Computed values

Compound, Symmetry, Method, Result
Hg3PI3, Pm, r2SCAN+rVV10, crystallographic density Dx 7.16 g/cc; energy above the convex hull of competing phases 47 meV atom⁻¹; cohesive energy 1.67 eV per atom
Cd3LiRbS4, R3m, HSE06, theoretical lowest direct bandgap 2.36 eV
HgTl2GeTe4, I-42m, HSE06, theoretical lowest direct bandgap 0.91 eV
CoRb2Te2, Ibam, r2SCAN+rVV10, crystallographic density Dx 4.33 g/cc; energy above the convex hull of competing phases 32 meV atom⁻¹; cohesive energy 3.13 eV per atom